DFT results

low-density non-crystalline InGaZnO$_{4}$ (mass density 5.53 g/cm³), O atom (bonded to 3 In and 1 Zn; 2.56 Å from the defect) at an O vacancy holding one H (charge +1; as H on metal; the missing O was bonded to 1 In and 2 Zn; nearest metals Zn at 1.5 Å, Zn at 1.6 Å, In at 2.5 Å, Ga at 2.9 Å and Zn at 3.4 Å) | r2SCAN (remark: not checked against measurements; a learned potential made the glass; without the cell's charged background, about 0.2 eV higher per unit of positive charge; with the core hole its sign may differ) | initial-state ΔBE(O 1s) vs. the O mean in the defect-free film: 0.41 eV | defect-induced initial-state shift in the O 1s binding energy of the same atom: 0.14 eV
non-crystalline SiC hydrogenated to 42 at.% H (cell formula Si$_{40}$C$_{44}$H$_{60}$), one CO molecule | r²SCAN on r²SCAN+rVV10 geometries (remark: not checked against measurements; the glass is a bond-switching model; for the intact gas, which may also react with the glass; in some cells a lower path may be missing) | activation energy for permeation, from the gas phase to the top of the easiest path through the glass (median of 5 cells): 2.00 eV | overall diffusion barrier along the optimal minimum-energy path (MEP) through the glass, referenced to the lowest-energy site (5-cell median): 1.62 eV